At the r²SCAN level, Fe$_{2}$Ga$_{2}$AlN$_{5}$ in I$\bar{4}$m2, no. 119 (temperature: 300) (remark: without scattering by spins) shows a r2SCAN Boltzmann-transport lattice thermal conductivity κ$_{l}$ along the best-conducting direction at 300 K of 97.94 W/mK, a Tr(κ$_{L}$)/3 of the isotopically pure material at 300 K (BTE, r2SCAN functional) of 93.07 W/mK, a BTE-calculated LTC along the a axis at 300 K using r2SCAN of 97.94 W/mK, a BTE-calculated b-direction phonon thermal conductivity κ$_{ph}$ at 300 K in r2SCAN of 97.94 W/mK and a c-axis phonon thermal conductivity κ$_{ph}$ at T = 300 K (Boltzmann transport equation, r²SCAN meta-GGA) of 68.14 W/mK.
At the r²SCAN+rVV10 level, KLiMgSiS4 in I-4 (temperature: 300) shows a r2SCAN Boltzmann-transport lattice thermal conductivity κ$_{l}$ along the best-conducting direction at 300 K of 3.43 W/mK, a Tr(κ$_{L}$)/3 of the isotopically pure material at 300 K (BTE, r2SCAN functional) of 2.95 W/mK, a r2SCAN BTE 4ph share of heat-carrying phonon scattering at T = 300 K of 10.0 %, a r2SCAN BTE mean free path Λ$_{50}$ at 50% thermal conductivity accumulation at 300 K of 18.3 nm, a BTE-calculated LTC along the a axis at 300 K using r2SCAN of 3.43 W/mK and a BTE-calculated b-direction phonon thermal conductivity κ$_{ph}$ at 300 K in r2SCAN of 3.43 W/mK.
At the r²SCAN level, Be$_{2}$PO$_{3}$N in P2$_{1}$/m, no. 11 (temperature: 300) shows a r2SCAN Boltzmann-transport lattice thermal conductivity κ$_{l}$ along the best-conducting direction at 300 K of 88.10 W/mK, a Tr(κ$_{L}$)/3 of the isotopically pure material at 300 K (BTE, r2SCAN functional) of 47.66 W/mK, a r2SCAN BTE 4ph share of heat-carrying phonon scattering at T = 300 K of 4.0 %, a r2SCAN BTE mean free path Λ$_{50}$ at 50% thermal conductivity accumulation at 300 K of 75.2 nm, a BTE-calculated LTC along the a axis at 300 K using r2SCAN of 28.65 W/mK and a BTE-calculated b-direction phonon thermal conductivity κ$_{ph}$ at 300 K in r2SCAN of 88.10 W/mK.
According to r²SCAN, K4ZnSeS2 in P-1 (temperature: 300) has a r2SCAN Boltzmann-transport lattice thermal conductivity κ$_{l}$ along the best-conducting direction at 300 K of 0.69 W/mK, a Tr(κ$_{L}$)/3 of the isotopically pure material at 300 K (BTE, r2SCAN functional) of 0.55 W/mK, a r2SCAN BTE 4ph share of heat-carrying phonon scattering at T = 300 K of 19.0 %, a r2SCAN BTE mean free path Λ$_{50}$ at 50% thermal conductivity accumulation at 300 K of 6.5 nm, a BTE-calculated LTC along the a axis at 300 K using r2SCAN of 0.69 W/mK and a BTE-calculated b-direction phonon thermal conductivity κ$_{ph}$ at 300 K in r2SCAN of 0.52 W/mK.
At the r²SCAN level, delafossite LaCuO$_{2}$ (temperature: 300) shows a r2SCAN Boltzmann-transport lattice thermal conductivity κ$_{l}$ along the best-conducting direction at 300 K of 20.23 W/mK, a Tr(κ$_{L}$)/3 of the isotopically pure material at 300 K (BTE, r2SCAN functional) of 15.21 W/mK, a r2SCAN BTE 4ph share of heat-carrying phonon scattering at T = 300 K of 17.8 %, a r2SCAN BTE mean free path Λ$_{50}$ at 50% thermal conductivity accumulation at 300 K of 170.5 nm, a BTE-calculated LTC along the a axis at 300 K using r2SCAN of 12.62 W/mK and a BTE-calculated b-direction phonon thermal conductivity κ$_{ph}$ at 300 K in r2SCAN of 12.62 W/mK.
At the r²SCAN+rVV10 level, NaGaSnP$_{2}$ in P6$_{3}$mc, no. 186 (temperature: 300) shows a r2SCAN Boltzmann-transport lattice thermal conductivity κ$_{l}$ along the best-conducting direction at 300 K of 7.27 W/mK, a Tr(κ$_{L}$)/3 of the isotopically pure material at 300 K (BTE, r2SCAN functional) of 5.60 W/mK, a r2SCAN BTE 4ph share of heat-carrying phonon scattering at T = 300 K of 12.3 %, a r2SCAN BTE mean free path Λ$_{50}$ at 50% thermal conductivity accumulation at 300 K of 31.4 nm, a BTE-calculated LTC along the a axis at 300 K using r2SCAN of 7.27 W/mK and a BTE-calculated b-direction phonon thermal conductivity κ$_{ph}$ at 300 K in r2SCAN of 7.27 W/mK.
According to r²SCAN, MgHgSi$_{2}$As$_{4}$ in I$\bar{4}$, no. 82 has a r2SCAN Boltzmann-transport lattice thermal conductivity κ$_{l}$ along the best-conducting direction at 300 K of 3.68 W/mK.
At the r²SCAN level, GaO in Imm2, no. 44 shows a r2SCAN Boltzmann-transport lattice thermal conductivity κ$_{l}$ along the best-conducting direction at 300 K of 43.22 W/mK.
At the r²SCAN level, La$_{2}$Hf$_{2}$O$_{5}$S$_{2}$ in I4/mmm, no. 139 (temperature: 300) shows a r2SCAN Boltzmann-transport lattice thermal conductivity κ$_{l}$ along the best-conducting direction at 300 K of 11.91 W/mK, a Tr(κ$_{L}$)/3 of the isotopically pure material at 300 K (BTE, r2SCAN functional) of 9.54 W/mK, a r2SCAN BTE 4ph share of heat-carrying phonon scattering at T = 300 K of 5.0 %, a r2SCAN BTE mean free path Λ$_{50}$ at 50% thermal conductivity accumulation at 300 K of 65.7 nm, a BTE-calculated LTC along the a axis at 300 K using r2SCAN of 11.91 W/mK and a BTE-calculated b-direction phonon thermal conductivity κ$_{ph}$ at 300 K in r2SCAN of 11.91 W/mK.
At the r²SCAN level, Al$_{4}$Si$_{3}$O$_{12}$ in C2/m, no. 12 (temperature: 300) shows a r2SCAN Boltzmann-transport lattice thermal conductivity κ$_{l}$ along the best-conducting direction at 300 K of 48.65 W/mK, a Tr(κ$_{L}$)/3 of the isotopically pure material at 300 K (BTE, r2SCAN functional) of 29.71 W/mK, a r2SCAN BTE 4ph share of heat-carrying phonon scattering at T = 300 K of 2.6 %, a r2SCAN BTE mean free path Λ$_{50}$ at 50% thermal conductivity accumulation at 300 K of 42.9 nm, a BTE-calculated LTC along the a axis at 300 K using r2SCAN of 21.28 W/mK and a BTE-calculated b-direction phonon thermal conductivity κ$_{ph}$ at 300 K in r2SCAN of 48.65 W/mK.
At the r²SCAN+rVV10 level, Cs3In2As3 in C2/m (temperature: 300) shows a r2SCAN Boltzmann-transport lattice thermal conductivity κ$_{l}$ along the best-conducting direction at 300 K of 0.70 W/mK, a Tr(κ$_{L}$)/3 of the isotopically pure material at 300 K (BTE, r2SCAN functional) of 0.44 W/mK, a r2SCAN BTE 4ph share of heat-carrying phonon scattering at T = 300 K of 15.0 %, a r2SCAN BTE mean free path Λ$_{50}$ at 50% thermal conductivity accumulation at 300 K of 11.2 nm, a BTE-calculated LTC along the a axis at 300 K using r2SCAN of 0.27 W/mK and a BTE-calculated b-direction phonon thermal conductivity κ$_{ph}$ at 300 K in r2SCAN of 0.70 W/mK.